DFT results

## bare TiN(100) substrate compared with an amorphous Si3N4 substrate exposing 4.3 NH2 and 4.3 NH sites per nm², initial uptake of RuO4 after the inhibitor 1,3-dimethylimidazol-2-ylidene (100 Pa; a layer with a one-molecule gap in each cell wherever it stays), p_precursor = 10 Pa
transition-state theory on r2SCAN+rVV10 (no better than guessing on published processes) results
remark: this method missed its lab check on sticking probabilities; first steps on ideal surfaces, not a film's selectivity; one patch of a glass that a learned potential made; the limits are for a further step that takes 1 s or no time; the slab has a lower form; this approach missed its lab check on selectivity; uptake on TiN(100) may be too high
lower limit of log10 of the uptake rate on TiN(100) over that on Si3N4 (150 °C): 7.5
lower limit of log10 of the uptake rate on TiN(100) over that on Si3N4 (250 °C): 6.9
lower limit of log10 of the uptake rate on TiN(100) over that on Si3N4 (350 °C): 6.4
upper limit of log10 of the uptake rate on TiN(100) over that on Si3N4 (150 °C): 10.4
upper limit of log10 of the uptake rate on TiN(100) over that on Si3N4 (250 °C): 9.2
upper limit of log10 of the uptake rate on TiN(100) over that on Si3N4 (350 °C): 8.4